First-principles data

We ran PBE on a neutral Sb vacancy (site 3 of 4) in Ga4AlPSb4 (space group Cm) (30-atom cell) and found that its mean outward displacement of first-shell atoms from the defect site is -0.158 Å and its maximum atomic displacement in the host lattice is 0.774 Å. We ran PBE on a V_Zn[0] center in hexagonal ZnS (biaxial ε∥ = -0.5% on (0001), 36 atoms/cell) and found that its mean outward displacement of first-shell atoms from the defect site is -0.028 Å and its maximum atomic displacement in the host lattice is 0.070 Å. We ran PBE on a neutral O vacancy (site 2 of 3) in TiSn3O8 (space group C222) (36-atom cell) and found that its mean outward displacement of first-shell atoms from the defect site is -0.144 Å and its maximum atomic displacement in the host lattice is 0.815 Å. We ran PBEsol on a V_C[0] center (site 3 of 5) in GeSi5C5Sn (space group #156) (cell size N_atoms = 36) and found that its mean outward displacement of first-shell atoms from the defect site is -0.134 Å and its maximum atomic displacement in the host lattice is 0.763 Å. We ran PBEsol on a Ni_Al[0] center (next to 5 Al, 4 Ni and 4 Pt) in IrPtNiAl3 (space group #99) (cell size N_atoms = 24) and found that its mean outward displacement of first-shell atoms from the defect site is 0.000 Å and its maximum atomic displacement in the host lattice is 0.094 Å. We ran PBE+D3(BJ) on a V_Mo[0] center (next to 3 Se and 3 Te) in WMoSe3Te (space group #156) (cell size N_atoms = 36) and found that its mean outward displacement of first-shell atoms from the defect site is -0.070 Å and its maximum atomic displacement in the host lattice is 0.173 Å. When a Cd_Mg[0] center (site 2 of 3) in Mg5CdO6 (space group #12) (cell size N_atoms = 36) is calculated with PBE, the mean outward displacement of first-shell atoms from the defect site is 0.124 Å and the maximum atomic displacement in the host lattice is 0.174 Å. We ran r2SCAN on a V_Si[0] center (6-fold site) in Ge3Si3N8 (space group #44) (cell size N_atoms = 28) (remark: doubtful: the cell, or its vacuum, may be too small for this result) and found that its mean outward displacement of first-shell atoms from the defect site is 0.378 Å and its maximum atomic displacement in the host lattice is 0.639 Å. We ran PBE+D3(BJ) on a neutral Mo vacancy in TaMoSe4 (space group P-6m2) (under -0.75% of biaxial strain in the (0001) plane, 24-atom cell) and found that its mean outward displacement of first-shell atoms from the defect site is -0.031 Å and its maximum atomic displacement in the host lattice is 0.036 Å. When a V_W[0] center in WN (space group #186) (cell size N_atoms = 36) is calculated with PBEsol, the mean outward displacement of first-shell atoms from the defect site is 0.045 Å and the maximum atomic displacement in the host lattice is 0.222 Å. When a V_Si[0] center in SnSi4C5 (space group #82) (cell size N_atoms = 30) is calculated with PBEsol, the mean outward displacement of first-shell atoms from the defect site is 0.210 Å and the maximum atomic displacement in the host lattice is 0.230 Å. We ran PBE+D3(BJ) on a Mo_Re[0] center in MoReS4 (space group #51) (cell size N_atoms = 24) and found that its mean outward displacement of first-shell atoms from the defect site is 0.009 Å and its maximum atomic displacement in the host lattice is 0.087 Å.